Simulation summary

cubic cadmium telluride (F-43m), slip by 1/2[1-10] on the (111) plane, in the glide set by PBEsol on r2SCAN geometries (remark: not checked against measurements) → unstable SFE with out-of-plane relaxation only 1658 mJ/m²
GaAs (F-43m), slip by 1/2[1-10] on (111), in the shuffle set, under 3% compressive strain along the plane's normal, counting the work against that constant stress by r2SCAN (remark: not checked against measurements) → unstable stacking energy, atoms relaxed laterally as well as along the fault normal 1231 mJ/m², u_max/u_slip on the γ-line, relaxed both normal to the plane and sideways 0.5
AlAs (F-43m), slip by 1/2[1-10] on (111), in the shuffle set, under 3% compressive strain along the plane's normal, counting the work against that constant stress by HSE06 on r2SCAN geometries (remark: not checked against measurements) → unstable SFE with out-of-plane relaxation only 1226 mJ/m²
cubic boron arsenide (F-43m), slip by 1/2[1-10] on the (111) plane, in the shuffle set, under 2% tensile biaxial strain in the plane by r2SCAN (remark: not checked against measurements) → unstable SFE with out-of-plane relaxation only 3095 mJ/m², normalised shear displacement at the peak of the γ-line, out-of-plane relaxation only 0.5, ideal shear strength (atoms relaxed only normal to the slip plane) 31.05 GPa
ZnTe (F-43m), slip by 1/2[1-10] on (111), in the shuffle set, with 10×10²⁰ free holes per cm³ by r2SCAN (remark: not checked against measurements) → unstable SFE with out-of-plane relaxation only 721 mJ/m², normalised shear displacement at the peak of the γ-line, out-of-plane relaxation only 0.5, ideal shear strength (atoms relaxed only normal to the slip plane) 5.77 GPa
cubic beryllium selenide (F-43m), slip by 1/2[1-10] on the (111) plane, in the glide set by PBEsol on r2SCAN geometries (remark: not checked against measurements) → unstable stacking energy, atoms relaxed laterally as well as along the fault normal 1058 mJ/m²
cubic zinc sulphide (F-43m), slip by 1/6[11-2] on the (111) plane, in the glide set, under 2% compressive biaxial strain in the plane by LDA on r2SCAN geometries (remark: not checked against measurements) → unstable SFE with out-of-plane relaxation only 955 mJ/m², generalized stacking fault energy (GSFE) at the end of the slip path, relaxed only normal to the fault plane 7.7 mJ/m²
cubic carbon (Fd-3m), slip by 1/2[1-10] on the (111) plane, in the shuffle set, with 10×10²⁰ free electrons per cm³ by LDA on r2SCAN geometries (remark: not checked against measurements) → unstable stacking energy, atoms relaxed laterally as well as along the fault normal 7698 mJ/m²
hexagonal hafnium (P63/mmc), slip by 1/3[1-100] on the (0001) plane, under 2% tensile biaxial strain in the plane by RPBE on r2SCAN geometries (remark: not checked against measurements) → unstable SFE with out-of-plane relaxation only 458 mJ/m², generalized stacking fault energy (GSFE) at the end of the slip path, relaxed only normal to the fault plane 315 mJ/m²
cubic cobalt aluminide (Pm-3m), glide by [001] on the (100) slip plane by LDA on r2SCAN geometries (remark: not checked against measurements) → unstable SFE with out-of-plane relaxation only 2337 mJ/m²
cubic zirconium nitride (Fm-3m), slip by 1/2[1-10] on the (110) plane, under 3% tensile strain along the plane's normal, counting the work against that constant stress by LDA on r2SCAN geometries (remark: not checked against measurements) → unstable SFE with out-of-plane relaxation only 1133 mJ/m²
hexagonal titanium (P63/mmc), slip by 1/3[-12-10] on the (10-11) plane by PBEsol on r2SCAN geometries (remark: not checked against measurements) → unstable SFE with out-of-plane relaxation only 800 mJ/m²
SiC (P63mc), slip by 1/3[2-1-10] on (0001), 4H polytype, in the shuffle set, with 10×10²⁰ free holes per cm³ by PBEsol on r2SCAN geometries (remark: not checked against measurements) → unstable stacking energy, atoms relaxed laterally as well as along the fault normal 3552 mJ/m²
TiB2 (P6/mmm), slip by [0001] on (11-20), between atomic planes 1.51 Å apart by PBEsol on r2SCAN geometries (remark: not checked against measurements) → unstable SFE with out-of-plane relaxation only 4799 mJ/m²
Zr (P63/mmc), slip by 1/3[-12-10] on (10-10), under 2% tensile biaxial strain in the plane by RPBE on r2SCAN geometries (remark: not checked against measurements) → unstable stacking energy, atoms relaxed laterally as well as along the fault normal 304 mJ/m²
cubic boron nitride (F-43m), slip by 1/2[1-10] on the (111) plane, in the shuffle set, under 2% compressive biaxial strain in the plane by PBEsol on r2SCAN geometries (remark: not checked against measurements) → unstable stacking energy, atoms relaxed laterally as well as along the fault normal 6600 mJ/m²
tetragonal titanium dioxide (P42/mnm), glide by [100] on the (001) slip plane, between atomic planes 1.48 Å apart by r2SCAN (remark: not checked against measurements; the crystal is soft or unstable, so it depends on the cell's height; the crystal came apart on this path, so it's no barrier to slip) → unstable SFE with out-of-plane relaxation only 3381 mJ/m², normalised shear displacement at the peak of the γ-line, out-of-plane relaxation only 0.5, ideal shear strength (atoms relaxed only normal to the slip plane) 24.41 GPa
AlSb (F-43m), slip by 1/2[1-10] on (111), in the shuffle set by HSE06 on r2SCAN geometries (remark: not checked against measurements) → unstable SFE with out-of-plane relaxation only 1021 mJ/m²
monoclinic gallium(III) oxide (C2/m), glide by [010] on the (001) slip plane, between atomic planes 0.72 Å apart, axes b < c < a by PBEsol on r2SCAN geometries (remark: not checked against measurements) → unstable SFE with out-of-plane relaxation only 592 mJ/m²
cubic silicon (Fd-3m), slip by 1/6[11-2] on the (111) plane, in the glide set, under 3% tensile strain along the plane's normal, counting the work against that constant stress by r2SCAN (remark: not checked against measurements) → unstable SFE with out-of-plane relaxation only 1763 mJ/m², normalised shear displacement at the peak of the γ-line, out-of-plane relaxation only 0.5, ideal shear strength (atoms relaxed only normal to the slip plane) 26.41 GPa, generalized stacking fault energy (GSFE) at the end of the slip path, relaxed only normal to the fault plane 34.3 mJ/m²
hexagonal yttrium (P63/mmc), slip by 1/3[1-100] on the (0001) plane by PBEsol on r2SCAN geometries (remark: not checked against measurements) → unstable SFE with out-of-plane relaxation only 165 mJ/m², generalized stacking fault energy (GSFE) at the end of the slip path, relaxed only normal to the fault plane 61.6 mJ/m²
GaSb (F-43m), slip by 1/2[1-10] on (111), in the shuffle set, under 2% compressive biaxial strain in the plane by HSE06 on r2SCAN geometries (remark: not checked against measurements; the cell has little or no gap) → unstable stacking energy, atoms relaxed laterally as well as along the fault normal 984 mJ/m²
cubic tantalum carbide (Fm-3m), slip by 1/2[1-10] on the (111) plane by r2SCAN (remark: not checked against measurements) → unstable SFE with out-of-plane relaxation only 2632 mJ/m², normalised shear displacement at the peak of the γ-line, out-of-plane relaxation only 0.5, ideal shear strength (atoms relaxed only normal to the slip plane) 35.00 GPa
cubic RuGa (Pm-3m), slip by 1/2[1-11] on the (110) plane by r2SCAN (remark: not checked against measurements; a lower, probably false magnetic state was set aside; this method probably overstates the magnetism) → unstable SFE with out-of-plane relaxation only 845 mJ/m², normalised shear displacement at the peak of the γ-line, out-of-plane relaxation only 0.5, generalized stacking fault energy (GSFE) at the end of the slip path, relaxed only normal to the fault plane 648 mJ/m²
cubic gallium phosphide (F-43m), slip by 1/2[1-10] on the (111) plane, in the shuffle set, under 2% compressive biaxial strain in the plane by r2SCAN (remark: not checked against measurements) → unstable stacking energy, atoms relaxed laterally as well as along the fault normal 1424 mJ/m², u_max/u_slip on the γ-line, relaxed both normal to the plane and sideways 0.5
orthorhombic palladium monosilicide (Pnma), glide by [010] on the (101) slip plane, between atomic planes 1.55 Å apart, axes b < a < c by PBEsol on r2SCAN geometries (remark: not checked against measurements) → unstable SFE with out-of-plane relaxation only 1133 mJ/m²
tetragonal tungsten disilicide (I4/mmm), glide by [100] on the (011) slip plane, between atomic planes 0.97 Å apart, under 2% tensile biaxial strain in the plane by RPBE on r2SCAN geometries (remark: not checked against measurements) → unstable SFE with out-of-plane relaxation only 1749 mJ/m²
NiSi2 (Fm-3m), slip by [100] on (001), between atomic planes 1.31 Å apart, under 2% tensile biaxial strain in the plane by LDA on r2SCAN geometries (remark: not checked against measurements) → unstable SFE with out-of-plane relaxation only 1544 mJ/m²
cubic germanium (Fd-3m), slip by 1/6[11-2] on the (111) plane, in the glide set, with 2×10²⁰ free electrons per cm³ by r2SCAN (remark: not checked against measurements) → unstable SFE with out-of-plane relaxation only 1685 mJ/m², normalised shear displacement at the peak of the γ-line, out-of-plane relaxation only 0.5, ideal shear strength (atoms relaxed only normal to the slip plane) 23.90 GPa, generalized stacking fault energy (GSFE) at the end of the slip path, relaxed only normal to the fault plane 77.6 mJ/m²
hexagonal aluminum nitride (P63mc), slip by 1/3[-1-123] on the (11-22) plane, between atomic planes 1.01 Å apart by HSE06 on r2SCAN geometries (remark: not checked against measurements) → unstable SFE with out-of-plane relaxation only 3964 mJ/m²
cubic tantalum (Im-3m), slip by 1/2[1-11] on the (110) plane, under 3% compressive strain along the plane's normal, counting the work against that constant stress by r2SCAN (remark: not checked against measurements) → unstable SFE with out-of-plane relaxation only 894 mJ/m², normalised shear displacement at the peak of the γ-line, out-of-plane relaxation only 0.5, ideal shear strength (atoms relaxed only normal to the slip plane) 9.94 GPa
cubic indium arsenide (F-43m), slip by 1/6[11-2] on the (111) plane, in the glide set, with 2×10²⁰ free holes per cm³ by r2SCAN (remark: not checked against measurements) → unstable SFE with out-of-plane relaxation only 986 mJ/m², normalised shear displacement at the peak of the γ-line, out-of-plane relaxation only 0.5, ideal shear strength (atoms relaxed only normal to the slip plane) 12.61 GPa, generalized stacking fault energy (GSFE) at the end of the slip path, relaxed only normal to the fault plane 28.7 mJ/m²